DFT results

| Crystal | Space group | Case | Functional | Remark | Density of states within about 0.4 eV of the Fermi level [states/eV per atom] |
|---|---|---|---|---|---|
| Co3Sn7 | Im-3m | neutral Sn vacancy (4-fold site), 40-atom cell | AM05 | - | 0.480 |
| Y5Ru2Au | Fmmm, #69 | neutral Y-on-Ru antisite defect (site 2 of 2), 32-atom cell | DFT (r2SCAN) | - | 0.869 |
| RuCoAl2 | Pmm2, #25 | neutral Ru-on-Co antisite defect (next to 8 Al, 4 Co and 2 Ru), 24-atom cell | OFR2 | - | 0.606 |
| NiCu | P63/mmc, #194 | neutral Cu monovacancy, 36-atom cell | hybrid DFT (HSE06) | doubtful: the cells may be in different spin or electronic states, so their differences needn't come from the stated change | 0.409 |
| Ta2Nb | I4/mmm, #139 | neutral Nb monovacancy, 27-atom cell | DFT-PBEsol | - | 1.280 |
| Sr2Cu3Ga4Ge | P-4m2, #115 | In substitutional on Ge, 1 in 4 | hybrid DFT (HSE06) | - | 0.332 |
| LaSc2Zn | P4/mmm, #123 | - | DFT-PBEsol | - | 1.203 |
| SrYIr4 | F-43m, #216 | La substitutional on Sr, 1 in 4 | DFT (LDA) | - | 0.755 |
| BaLaAu2Zn2 | P-3m1, #164 | Ga substitutional on Zn, 12.5% Ga | hybrid DFT (HSE06) | - | 0.608 |
| V3Mo8 | C2/m, #12 | - | DFT (LDA) | - | 0.585 |
| Ba2GaSn6 | Fm-3m, #225 | Al substitutional on Ga, 1 in 4 | DFT (r2SCAN) | - | 0.502 |
| Zr3Te | P4/mmm, #123 | P substitutional on Te, 1 in 8 | hybrid DFT (HSE06) | - | 0.615 |